Calculated properties

We ran GGA-PBEsol on Ag3Cu4 [I4/mmm] and found that its theoretical band gap is 0.00 eV.